Computed values

Task: estimate the r2SCAN meta-GGA result for O5S3Sc4 (Cm, #8).
Answer: highest zone-centre vibration of the computed cell 728.5 cm⁻¹